Simulation summary

Formula & Symmetry & System & Method & Remark & Result \\
\hline
amorphous Ga2O3 & - & O atom (of those within 4 Å) whose 1s level changes most at an O vacancy holding one H (charge -1; with two electrons trapped on metals) & r2SCAN ΔSCF & not checked against measurements; a learned potential made the glass; without the cell's charged background, about 0.2 eV higher per unit of positive charge; some sites include a lasting rearrangement of the glass; most sites are probably less stable than at charge +1 & avg. ΔBE(O 1s) (12 sites, vs. mean O BE of the defect-free film) -0.39 eV; Eb(O 1s, lowest of 12 sites) − Eb(O 1s, defect-free film mean) -1.07 eV; O 1s BE shift vs. the defect-free film's O mean (highest of 12 sites) 0.50 eV \\
Ge4Se3S & P-1 & interstitial Cl, an ordered alloy & r2SCAN+rVV10 with HSE06 band edges & a lower state may be missing; such peaks were too low in GaN & vertical emission energy for radiative electron capture by the 0 state 0.59 eV \\
cluster of 6 W atoms on the clean Ti termination of TiN(111) & - & unreacted with the surface & r2SCAN+rVV10 & this method missed its lab check; a larger cell may hold a lower, longer shape; the slab's magnetism may be an artefact & energy of the heaped or upright form less the flat-lying form 0.91 eV \\
Hf₀.₅Zr₀.₅O₂:Ca (Pca2₁, 3.12% cation-site substitution, 1.56% of O sites vacant for charge balance) & - & (001) film at -2% biaxial strain, one quasi-random Zr16Hf15CaO63 cell, uniform polarization reversal through the tetragonal structure & LDA & not checked against measurements & ferroelectric switching barrier 42.1 meV per formula unit; relative energy of the reversed state (initial state = 0, dopants not redistributed) 20.0 meV per formula unit; ferroelectric polarization Ps along c, half of the total reversal 2P_s 55.6 μC/cm2 \\
rock-salt SnSb & Fm-3m & r2SCAN structure & r2SCAN + Boltzmann transport with a constant mean free path & this method missed its lab check; without dispersion, so weakly bound layers or chains may lie too far apart & nH(295 K) from the magnitude of the mean Hall coefficient 5.02 ×10²² cm⁻³; Hall mobility per nm of mean free path at 295 K 1.25 cm²/(V s) \\
O(2×1)/Mo(110) with threefold-hollow adsorption at θ_O = 0.5 & - & C atom (bonded to H, O and 2 C) of intact adsorbed AlMe2(OiPr), coverage 0.89 per nm² & r2SCAN+rVV10 & at best metastable, as a reacted form is lower & C–H bond length 1.09 Å; C–O bond length 1.49 Å; d(C–C) 1.51 Å; height relative to the topmost heavy atom of the surface before adsorption 1.8 Å \\
amorphous phase of InGaZnO₄ (3 K/ps quench) & - & Ga atom (bonded to 4 O; 3.53 Å from the defect) at interstitial H (charge -1; as H on metal; nearest metals Zn at 1.6 Å, Zn at 1.9 Å, In at 2.5 Å, Zn at 2.7 Å and In at 2.8 Å) & r2SCAN & not checked against measurements; a learned potential made the glass; usually not the lowest form at this charge; includes a lasting rearrangement of the glass; without the cell's charged background, about 0.2 eV higher per unit of positive charge; with the core hole its sign may differ & Ga 1s binding energy shift in the initial-state approximation, relative to the Ga mean in the pristine film -0.26 eV; initial-state gallium 1s core-electron binding energy minus that of the same atom without the defect 0.00 eV \\
hydroxylated MgO(111), with 13.1 bridging OH per nm² & - & gain peak (mostly the O-H stretch of weakly hydrogen-bonded OH bonded to three Mg) in the infrared difference spectrum (after less before, reacting groups only, field normal to the surface, 20 cm-1 line width) of the step O-H* + HfCl4 → O-HfCl3* + HCl, 0.9 nm² cell & r2SCAN+rVV10 & such values missed their lab check in r2SCAN+rVV10; the product may have lower forms & harm. freq. 3723 cm-1 \\
bare InN(10-10) surface & - & reaction Ga (adatom) + In (top layer) → Ga (top layer) + In (adatom) (an adatom's exchange into the top layer), 1.61 nm² cell & r2SCAN+rVV10 & not checked against measurements & energy change of the reaction -1.02 eV; reaction energy into the product at the optimal site identified -1.19 eV \\
gaseous ZrMeCl3 & - & name: trichloro(methyl)zirconium & binary-encounter-Bethe (BEB) theory on Hartree-Fock orbitals with an ωB97M-V threshold & not checked against measurements; Hartree-Fock's electronic state may differ from DFT's & Maxwellian electron-impact ionization rate coefficient at Te = 2 eV 2.1e-16 m³/s; Maxwellian electron-impact ionization rate coefficient at Te = 3 eV 2.3e-15 m³/s; Maxwellian electron-impact ionization rate coefficient at Te = 5 eV 1.8e-14 m³/s; Maxwellian electron-impact ionization rate coefficient at Te = 10 eV 1e-13 m³/s \\
CCHCHCCCO_ads on iridium (211) & - & - & r2SCAN+rVV10//rev-vdW-DF2 & the same calculation in rev-vdW-DF2 missed its lab check & formation energy referenced to gas-phase CH₄, H₂O and H₂ 7.36 eV \\
the gas-phase reaction Ru(hfac)2 → Ru(hfac) + hfac & - & hfac: hexafluoroacetylacetonato & a collision-limit estimate on PBE0-D3(BJ) & not checked against measurements; a ground state's spin is unsure & log10 of an upper bound on the high-pressure rate constant in s⁻¹ at 200 °C -28.0; log10 of an upper bound on the high-pressure rate constant in s⁻¹ at 300 °C -19.2; log10 of an upper bound on the high-pressure rate constant in s⁻¹ at 400 °C -13.1 \\
gas-phase reaction RhCl(CO)2 + SiH4 → RhH(CO)2 + SiH3Cl & - & - & ωB97M(2)//PBE0-D3(BJ) & not checked against measurements & reaction enthalpy at 298 K 9.0 kJ/mol \\
gas-phase ligand exchange MoH2Cp2 + Al(CH3)3 → MoH(CH3)Cp2 + AlH(CH3)2 & - & - & ωB97X-D3(BJ) & - & activation entropy ΔS‡ at 298 K and 1 bar for the singlet pathway from isolated reactants -191.6 J/(mol K); ZPE correction to the singlet barrier height measured from the isolated reactants 5.3 kJ/mol \\
beta-trisilicon tetranitride & P6₃/m & Pt_Si center, net spin 1 μB at charge -3 and 0 μB at charge -4 & HISS & an unsure charge correction; such values missed their lab check & PL band width W(0 K) for hole capture by the -4 state 0.50 eV \\
CuAl & C2/m & Alᵢ center, having pushed one Cu off its site, cell with β = 125° & RPBE + dilute-defect thermodynamics & not checked against measurements & effective defect formation energy in the stoichiometric compound at low temperature 0.81 eV \\
amorphous indium gallium zinc oxide with an atomic ratio of In:Ga:Zn = 3:1:1 & - & O atom (bonded to 2 In and 1 Zn; 3.11 Å from the defect) at interstitial H (charge -1; as H on metal; nearest metals In at 1.9 Å, In at 2.0 Å, In at 2.7 Å, Zn at 2.9 Å and In at 3.2 Å) & LAK on r2SCAN geometries & such values missed their lab check; a learned potential made the glass; usually not the lowest form at this charge; includes a lasting rearrangement of the glass & C_Q(¹⁷O) 4.72 MHz \\
intermediate species in the vapor-phase oxidative addition Pt(CH₃)₂ + SiH₂Cl₂ → Pt(SiH₂Cl)(CH₃)₂Cl & - & singlet, with both the old and the new bonds & ωB97M-V//ωB97X-D3(BJ) & not checked against measurements & enthalpy relative to the separated reactants at 298 K -100.9 kJ/mol \\
amorphous indium gallium zinc oxide with an atomic ratio of In:Ga:Zn = 1:2:1 & - & O atom (bonded to 1 In, 1 Ga and 1 Zn; to 1 In, 1 Ga and 2 Zn without the defect; 3.40 Å from the defect) at an O vacancy holding one H (charge -1; as H on metal; the missing O was bonded to 1 In and 2 Ga; nearest metals In at 1.6 Å, Ga at 1.7 Å, Ga at 2.0 Å, Zn at 3.4 Å and In at 3.8 Å) & HSE06 on r2SCAN geometries & such values missed their lab check; a learned potential made the glass; metals trap two of the electrons, and in HSE06 such forms are almost never as stable as charge +1 & C_Q(¹⁷O) 4.67 MHz \\
reaction chd* → cyclo[CH2CHCHCHCHCH]* + H* on Si-terminated TiSi(210) (axes b < c < a) & - & chd: 1,3-cyclohexadiene & r2SCAN+rVV10//rev-vdW-DF2 & not checked against measurements & surface reaction energy ΔE, each adsorbate in its own cell 0.38 eV \\
clean (111) surface of rhodium & - & Ge atom (bonded to 3 Rh of the surface) of reacted GeCl4 (split into Ge (on Rh) and 4 × Cl (on Rh)), coverage 1.01 per nm² & r2SCAN+rVV10 & other products may be lower & smallest r(Ge–Rh) to a substrate atom 2.36 Å; maximum bond length r_max(Ge–Rh_surf) 2.46 Å; height relative to the topmost heavy atom of the surface before adsorption 1.9 Å \\
an O vacancy in amorphous In-Zn oxide (In:Zn = 5:1) & - & 174-atom sample no. 2 & HISS & a learned potential made the glass; not checked against measurements & (+2/0) charge transition level below the conduction band minimum, between the most stable site of each charge state -0.03 eV \\
amorphous indium gallium zinc oxide with an atomic ratio of In:Ga:Zn = 4:2:3 & - & In atom (with a share of the trapped electrons; neighbours O at 2.11, 2.11 and 2.23 Å; nearest metal In at 2.80 Å; 2.76 Å from the defect) at interstitial H (charge -1; as a hydroxyl; nearest metals In at 2.6 Å, In at 2.7 Å, In at 2.8 Å, In at 2.8 Å and Zn at 3.1 Å) & r2SCAN & such values missed their lab check, which had only other elements; a learned potential made the glass; it may ionize in a larger cell; metals trap two of the electrons, and in HSE06 such forms are almost never as stable as charge +1; includes a lasting rearrangement of the glass & nuclear quadrupole interaction constant C_Q(¹¹⁵In) -322 MHz; electric field gradient asymmetry parameter 0.64 \\
3C-SiC (F-43m) with Sn on 3.12% of the Si sites (1.5×10²¹ cm⁻³) & - & periodic array of neutral dopants, at the undoped r2SCAN lattice, no spin-orbit coupling & HSE06 on r2SCAN geometries & not checked against measurements & ratio of doped to pristine conduction band velocity where EF would lie with one electron per dopant, corrected for the array's zone folding 0.99; Bloch character of the unfolded conduction band at the filling level for one electron per dopant atom 97 %; Sn-projected weight of the conduction band at the EF expected for one electron per dopant 3.2 %; percentage contribution of the replaced atom to the undoped conduction band, at the level it would fill to if each dopant gave one electron 2.2 % \\